Computed values

We ran r2SCAN ΔSCF on a Ga atom (neighbours O at 1.86, 1.86 and 1.87 Å; H at 1.59 Å; nearest metal In at 3.06 Å; 1.59 Å from the defect) at an O vacancy holding one H (charge -1; as H on metal; the missing O was bonded to 1 In, 1 Ga and 1 Zn; nearest metals Ga at 1.6 Å, In at 2.2 Å, Zn at 2.9 Å, In at 3.3 Å and In at 3.5 Å) in amorphous oxide with a metal composition of In:Ga:Zn = 5:1:6 (remark: not checked against measurements; a learned potential made the glass; it may ionize in a larger cell; metals trap two of the electrons, and in HSE06 such forms are almost never as stable as charge +1; without the cell's charged background, about 0.2 eV higher per unit of positive charge) and found that its Ga 2p core-level binding energy shift relative to the Ga average in the defect-free film is 0.07 eV.
When a H(i) center in germanium (at the measured lattice, charge +1, D3d symmetry, atom: the defect's H, with 2 Ge as neighbours) is calculated with r²SCAN, the on-site force constant along the stiffest axis (all other atoms fixed) is 14.0 eV/Å², the on-site force constant along the intermediate principal axis (all other atoms fixed) is 0.41 eV/Å², the on-site force constant along the softest direction (all other atoms fixed) is 0.38 eV/Å² and the E_ZP(H) − E_ZP(D) in the harmonic approximation is 47 meV.